DFT results

According to r2SCAN, rhombohedral Na4BaAs2 (10-11) in R-3m, #166 (12.8-Å-thick slab) has an electron affinity of 1.75 eV. According to SG4, triclinic NaPSe3 (100) in P-1, #2 (11.8-Å-thick slab) has an electron affinity of 4.05 eV. At the HSE06+D3 level, a free-standing 2D crystal of monoclinic ordered W0.5Mo0.5SeTe in Cm, #8 (layer number N = 1) shows an electron affinity of 3.62 eV. At the r2SCANh level, monoclinic CdPbAsP (010) in Cc, #9 (8.6-Å-thick slab) shows an electron affinity of 4.30 eV. According to r2SCAN, trigonal ordered AlP0.75As0.25 (11-20) in P3m1, #156 (9.7-Å-thick slab) has an electron affinity of 3.75 eV. According to PBEsol, tetragonal YAgS2 (001) in P-42_1m, #113 (12.2-Å-thick slab) has an electron affinity of 3.67 eV. According to PBEsol, the (010) surface of MgCdHgTe3 in Cm (4.6 Å film) has an electron affinity of 3.46 eV. According to rev-vdW-DF2, a free-standing 2D crystal of monoclinic Nb2Sn3S6Se4 in Cm, #8 (2 ML) (remark: doubtful) has an electron affinity of 5.67 eV. At the LDA level, orthorhombic AgInTe2 (010) in Pna2_1, #33 (13.6-Å-thick slab) shows an electron affinity of 4.49 eV. At the HSE06+D3 level, a free-standing 2D crystal of monoclinic C3N2H4I in C2/m, #12 (layer number N = 1) shows an electron affinity of 2.48 eV. According to r2SCAN+D3(BJ), perovskite YGaO3 (001) (10.5-Å-thick slab) has an electron affinity of 3.01 eV. At the PBEsol level, rhombohedral RbBiF6 (11-20) in R-3, #148 (3.9-Å-thick slab) shows an electron affinity of 6.06 eV. According to r2SCAN, N replacing O in a sheet of MoTlOCl4 (on 1 of 4 sublattice sites) has an electron affinity of 6.12 eV. According to r2SCAN, tetragonal Hg2ZnSTe2 (100) in I-4m2, #119 (6.5-Å-thick slab) has an electron affinity of 4.23 eV. At the HLE17 level, orthorhombic Ag3AsSe4 (100) in Pmn2_1, #31 (11.9-Å-thick slab) shows an electron affinity of 5.46 eV. According to rVV10, a sheet of Pb2CdO2I2 in C2/m (2 layers) has an electron affinity of 3.52 eV.